First-principles data

GeBi2Te4, sheet / HSE06@PBE / electron affinity χ 3.93 eV
ZrSnS4, sheet, uniaxial ΔL/L0 = +3% along the in-plane direction orthogonal to a shortest lattice vector / HSE06@PBE / electron affinity χ 6.08 eV
InGaSSe, sheet, +4.8% in-plane uniaxial strain perpendicular to the shortest lattice vector, other dimensions fixed / PBEsol+D3(BJ) (remark: doubtful) / electron affinity χ 4.97 eV
CdBiO2Cl, sheet / PBEsol / electron affinity χ 3.65 eV
CaSnO2, sheet, ε_biax = +1.6% in plane / HSE06@PBE / electron affinity χ 1.86 eV
CrSBr, sheet, +1.2% uniaxial strain in its plane, at right angles to a shortest lattice vector / r2SCAN / electron affinity χ 5.64 eV
HfSnS4, sheet / HSE06 / electron affinity χ 6.08 eV
Sn2SeTe, sheet / MS2 / electron affinity χ 3.67 eV
HfPtS2Se2, sheet, ε_biax = +3.2% in plane / SCAN (remark: doubtful) / electron affinity χ 5.15 eV
GaSe, sheet / WC / electron affinity χ 3.81 eV
HfW2S3Se3, sheet, +1.5% biaxial strain in its plane / PBE (remark: doubtful) / electron affinity χ 5.38 eV
InGaS2, sheet, ε_biax = +1% in plane / optB86b-vdW (remark: doubtful) / electron affinity χ 4.86 eV
SnPtS3Se, sheet / PBE (remark: doubtful) / electron affinity χ 4.95 eV
Ge2SSe, sheet / PBEsol / electron affinity χ 3.39 eV
SrSnF2I2, sheet, same cell size and shape as CaSnF2I2 / LDA (remark: doubtful) / electron affinity χ 3.93 eV
Sc2Se2Te, sheet, ε_biax = -0.75% in plane / HSE03 (remark: doubtful) / electron affinity χ 4.73 eV
MoO3, sheet, ε_biax = +1% in plane / PBEsol / electron affinity χ 6.76 eV
Hf3S5Se, sheet, ε_biax = -0.75% in plane / HSE06 / electron affinity χ 4.89 eV
BiSb3Se2Te4, sheet / r2SCAN+rVV10 / electron affinity χ 4.25 eV
SnBiSbTe4, sheet, ε_biax = +3% in plane / PBE / electron affinity χ 4.78 eV
SnPtS2Se2, sheet, uniaxial ΔL/L0 = +1% along the in-plane direction orthogonal to a shortest lattice vector / PBEsol (remark: doubtful) / electron affinity χ 4.57 eV
Sb2Se3, sheet, same cell size and shape as Sb2S3 / PW91 / electron affinity χ 4.14 eV
In3GaSe3S, sheet, +1.5% biaxial strain in its plane / LDA / electron affinity χ 4.63 eV
MgSn5O6, sheet / PBE (remark: doubtful) / electron affinity χ 2.27 eV
PbBi2Se4, sheet, +3% in-plane uniaxial strain perpendicular to the shortest lattice vector, other dimensions fixed / PBEsol / electron affinity χ 5.30 eV
Bi2Sb2Te3Se3, sheet, +0.8% biaxial strain in its plane / HSE06@PBE / electron affinity χ 4.80 eV
WMoO6, sheet, uniaxial ΔL/L0 = +2% along the in-plane direction orthogonal to a shortest lattice vector / HSE06@PBE (remark: doubtful) / electron affinity χ 6.75 eV
TiSn2S6, sheet, ε_biax = -1.5% in plane / PBEsol / electron affinity χ 5.75 eV
SnSSe, sheet, +1.2% uniaxial strain along the shortest lattice vector / optB88-vdW (remark: doubtful) / electron affinity χ 6.06 eV
HfS2, sheet, same cell size and shape as HfSe2 / HSE06 / electron affinity χ 4.70 eV
MgP2SnS6, sheet, ε_biax = -0.8% in plane / HSE06@PBE / electron affinity χ 3.46 eV
GeSe, sheet, ε_biax = +0.75% in plane / r2SCAN+rVV10 / electron affinity χ 4.29 eV